{"formula": "GeSe₂Tl₂", "sg": "R3̄m, rhombohedral", "xc": "r²SCAN+rVV10", "ΔHf [eV/atom]": -0.30}
{"formula": "AuNaTe", "sg": "Pnma, orthorhombic", "case": "element: Na", "xc": "r²SCAN+rVV10", "minimum r2SCAN+vdW frequency of the Γ-point optical and cell-doubling zone-boundary phonons [cm⁻¹]": 21}